| compound | symmetry | system | functional | remark | result |
|---|---|---|---|---|---|
| Ga₄SSeTe₂ | - | ultrathin sheet | PBEsol | doubtful | ionization energy 5.55 eV |
| As₂Cd₂Sr | P3̄m1, #164 | -1.2% (0001) biaxial strain | PET-MAD-S 1.6 (machine-learned potential) | - | V/N 25.4 Å³/atom |